Computed values

Compound & Space group & Method & Result \\
\hline
orthorhombic Sr₂Ag₅Cd₅ & Cmmm & r2SCAN & volume 23.2 Å³/atom \\
Ba4Zn3Ga & Pmm2 & Meep, on r2SCAN & wire-grid extinction ratio at 193 nm 0.4 dB; wire-grid transmittance at 193 nm 14 % \\
orthorhombic InSbSe & Pnma & G0W0 from r2SCAN, with spin-orbit coupling where it matters, averaged at 300 K, over all directions & mean electron mass by G0W0 0.172 mₑ \\
scheelite-type calcium wolframate(112) & - & r2SCAN+rVV10 & surface energy 0.85 J/m2 \\
L10 MnPd & P4/mmm & r2SCAN & spin polarisation of the current, negative for the minority spin 0.00 %; lowest plasma frequency of any direction 2.53 eV; highest plasma frequency of any direction 2.90 eV; resistivity times mean free path 41.3 10⁻¹⁶ Ω m²; resistivity times mean free path, along the best axis 37.9 10⁻¹⁶ Ω m²; resistivity times mean free path, along the worst axis 50.4 10⁻¹⁶ Ω m² \\
rhombohedral ScAsO₃ & R3m & r2SCAN & lattice thermal conductivity along a at 300 K by the Boltzmann equation in r2SCAN 13.51 W/(m K); lattice thermal conductivity along b at 300 K by the Boltzmann equation in r2SCAN 13.51 W/(m K); lattice thermal conductivity along c at 300 K by the Boltzmann equation in r2SCAN 9.72 W/(m K); free path beyond which half of the heat is carried at 300 K by the Boltzmann equation in r2SCAN 90.8 nm; mean lattice thermal conductivity with one isotope of each element at 300 K by the Boltzmann equation in r2SCAN 12.25 W/(m K); share of the heat-carrying phonons' scattering that is by four-phonon collisions at 300 K by the Boltzmann equation in r2SCAN 7.9 % \\
monoclinic ordered BeSiAs₁.₅P₀.₅ & C2 & r2SCAN & density 3.73 g/cm³; energy above competing phases 4 meV/atom; cohesive energy 3.94 eV/atom \\
monoclinic K₂In₂Te₃(10-1) & C2/m & r2SCAN+rVV10 & surface energy 0.33 J/m2 \\